DFT results

| crystal | system | theory | remark | result |
|---|---|---|---|---|
| gaseous MoMe2 | name: dimethylmolybdenum | CCSD(T)//ωB97X-D3(BJ) | not checked against measurements; a ground state's spin is unsure | adiabatic electron affinity 0.65 eV; anion vertical detachment energy 2.09 eV |
| gaseous TeS | name: tellurium monosulfide | CCSD(T)//ωB97X-D3(BJ) | - | adiabatic electron affinity 2.01 eV |
| gaseous ZnMe(OiPr) | name: isopropoxo(methyl)zinc | PBE0-D3(BJ)//ωB97X-D3(BJ) | not checked against measurements; the ion is at best metastable | adiabatic electron affinity -0.15 eV; anion vertical detachment energy 0.96 eV |
| gaseous Sn(CH2SiMe3)Cl2 | name: dichloro(trimethylsilylmethyl)tin | ωB97M-V//ωB97X-D3(BJ) | not checked against measurements | adiabatic electron affinity 3.19 eV |
| gaseous ZnMe(SiMe3) | name: methyl(trimethylsilyl)zinc | PBE0-D3(BJ)//ωB97X-D3(BJ) | not checked against measurements; the ion is at best metastable | adiabatic electron affinity -0.22 eV; anion vertical detachment energy 0.29 eV |
| gaseous SiHMe | name: hydrido(methyl)silicon | PBE0-D3(BJ)//ωB97X-D3(BJ) | this method's mean absolute error is over its lab check's limit | adiabatic electron affinity 0.84 eV |
| gaseous TiF3(OH2) | name: aquatrifluorotitanium | ωB97M-V//ωB97X-D3(BJ) | not checked against measurements; a ground state's spin is unsure | adiabatic electron affinity (the anion is in loosely held pieces) 0.72 eV |
| gaseous SnH2(SiMe3) | name: dihydrido(trimethylsilyl)tin | ωB97M-V//ωB97X-D3(BJ) | not checked against measurements | adiabatic electron affinity 1.85 eV |